First-principles data

harmonic transition-state theory on optB88-vdW//rev-vdW-DF2 predicts that the reaction Ni(acac)2* → Ni(acac)* + acac* on Ni/Si-terminated NiSi(111) precovered with 7.8 Ni per nm² (1.54 nm² cell, acac: acetylacetonate) (remark: the same calculation in rev-vdW-DF2 missed its lab check on clean surfaces' barriers; the surface itself rearranges; DFT didn't follow the whole path; may be too fast, as any rise to the separated fragments isn't counted) has a log10 of the forward rate constant in s⁻¹ at 200 °C of 5.7, a log10 of the forward rate constant in s⁻¹ at 300 °C of 7.1, a log10 of the forward rate constant in s⁻¹ at 400 °C of 8.1 and a log10 γ at 300 °C, γ = reaction probability per gas-surface collision of 0.0.